Calculated properties

DFT (r2SCAN) gives Ta<sub>3</sub>C<sub>2</sub> in P-3m1, no. 164 a net spin moment of 0.0 μ_B/atom.
DFT (r2SCAN) gives RhV<sub>3</sub>S<sub>4</sub> in C2/m, no. 12 a net spin moment of 0.0 μ_B/atom.
DFT (r2SCAN) predicts that Hf<sub>3</sub>Ge in P4<sub>2</sub>/n, no. 86 has a net spin moment of 0.0 μ_B/atom.
DFT (r2SCAN) predicts that FeCo<sub>2</sub>Si<sub>3</sub> in P2<sub>1</sub>2<sub>1</sub>2<sub>1</sub>, no. 19 (remark: the magnetic order is undecided) has a net spin moment of 0.3 μ_B/atom.
r2SCAN+U gives La<sub>2</sub>NiHfO<sub>6</sub> in P2<sub>1</sub>/c, no. 14 a net spin moment of 0.0 μ_B/atom.
DFT (r2SCAN) gives ordered Hf<sub>0.5</sub>Zr<sub>0.5</sub>Ni in Amm2, no. 38 a net spin moment of 0.0 μ_B/atom.
r2SCAN+rVV10 predicts that BaNd<sub>18</sub>Te<sub>21</sub> in P-62m, no. 189 (remark: 4f moments left out) has a net spin moment of 0.0 μ_B/atom.
hybrid DFT (HSE06) gives Sr<sub>3</sub>Sc<sub>2</sub>Si<sub>3</sub>O<sub>12</sub> in Ia-3d, no. 230 a net spin moment of 0.0 μ_B/atom.
DFT (r2SCAN) gives SrRhPtSi in Cmcm, no. 63 a net spin moment of 0.0 μ_B/atom.
DFT (r2SCAN) gives MoSb<sub>2</sub>S in P2<sub>1</sub>/m, no. 11 a net spin moment of 0.0 μ_B/atom.
HSEsol gives PdSb<sub>32</sub>O<sub>47</sub> in P1, no. 1 a net spin moment of 0.0 μ_B/atom.
DFT (r2SCAN) gives Na<sub>5</sub>CuP<sub>2</sub> in P6<sub>3</sub>/mmc, no. 194 a net spin moment of 0.0 μ_B/atom.